Computed values

Within r2SCAN meta-GGA, tetragonal intermetallic Cd2HfZn3 (P4/mmm) is found to have a mean atomic volume of 17.6 Å³ per atom. trigonal scandium(III) telluride (Sc2Te3) (P-3m1) was studied in rev-vdW-DF2, where its enthalpy of formation equals -1.22 eV per atom.